crystal, symmetry, functional, DOS within ~0.4 eV of E_F [states/eV per atom]
Ti4Ta3MoC6, P1, HISS+SOC, 0.278